{"compound": "amorphous oxide of Ga and Zn in the atomic ratio 1:2", "system": "Zn atom (bonded to 4 O; 3.28 Å from the defect) at an O vacancy holding one H (charge +1; as H on metal; the missing O was bonded to 1 Ga and 2 Zn; nearest metals Ga at 1.7 Å, Zn at 1.9 Å, Zn at 3.3 Å, Zn at 3.3 Å and Ga at 3.3 Å)", "method": "HSE06 on r²SCAN geometries", "remark": "such values missed their lab check; a learned potential made the glass", "nuclear quadrupole coupling constant C_Q of ⁶⁷Zn [MHz]": 18.0}